Simulation summary

crystal & system & method & min. Co-Si interatomic distance, d$_{min}$ [Å] & q$_{Bader}$(Co solute) [e] & change in grain boundary normal expansion with respect to the clean boundary [Å] \\
\hline
C54 TiSi$_2$ (113) twin boundary with Co substituting for Ti & 1.4 solutes/nm², a < b < c setting & r2SCAN & 2.28 & -0.60 & -0.05 \\